Calculated properties

Calculations on RhNi2Al3 (P4/mmm) with TM yield a DOS near EF (about ±0.2 eV) of 0.380 states/eV per atom.